NbCo₂As₃ in C2/m, #12 | r2SCAN+rVV10 | atomic volume 15.0 A^3/atom